1. amorphous InGaZnO4 cooled from the melt at 270 K/ps, O atom (bonded to 2 Ga and 1 Zn; 2.80 Å from the defect) at an O vacancy (charge 0; the missing O was bonded to 1 In, 1 Ga and 2 Zn; nearest metals Zn at 1.8 Å, Ga at 1.9 Å, In at 2.0 Å, Zn at 2.5 Å and Zn at 3.7 Å): LAK on r2SCAN geometries (remark: such values missed their lab check; a learned potential made the glass) ¹⁷O QCC (C_Q) 5.00 MHz